{"compound": "monoclinic zirconium oxide", "space_group": "No. 14", "system": "Tc on the Zr site, charge +2, spin 1/2, about C1 symmetry, nucleus: Zr with 7 O at 2.04 to 2.27 Å, 3.44 Å from the atom with the most spin", "method": "PBEsol on HSE06 geometries", "remark": "hardly checked against measurements for such a metal; the isotropic part lacks core polarization", "axial ⁹¹Zr hyperfine coupling b (A∥ = a + 2b) [MHz]": -2.21}